First-principles data

With HSE, we obtain for a Si dangling bond back-bonded to three C atoms near the SiO₂/4H-SiC(112̄0) interface (Δz = 0.8 Å into 4H-SiC from interface 1) (remark: one site in one model; this method failed its lab check) an ε_vert(+1 → 0) − E_VBM of 4H-SiC of 2.46 eV, a Franck-Condon shift in the final state of the +1 → 0 charge transition of 0.88 eV, an ε_vert(0 → +1) − E_VBM of 4H-SiC of 0.58 eV, a Franck-Condon shift in the final state of the 0 → +1 charge transition of 0.99 eV and a ΔQ = (Σ mi ΔR_i²)^½ between charge states +1 and 0 of 2.0 amu^½ Å.